Simulation summary

We ran r2SCAN+rVV10 on NH3 adsorbed on W(110), with half a layer of O in threefold hollows (2×1) (coverage 0.88 per nm², intact) and found that its shortest bond from adsorbate N to surface W is 2.29 Å and its largest change in N-H bond length on adsorption is 0.006 Å.
We ran r2SCAN+rVV10 on benzotriazole adsorbed on bare monoclinic WO3(001) (non-dissociative adsorption, θ = 0.92 nm⁻²) and found that its shortest bond from adsorbate N to surface W is 2.36 Å, its shortest hydrogen bond (N-H···O, from the adsorbate's H to the acceptor) is 1.74 Å, its largest change in N-H bond length on adsorption is 0.021 Å, its largest change in N-N bond length on adsorption is -0.014 Å and its largest change in C-N bond length on adsorption is -0.014 Å.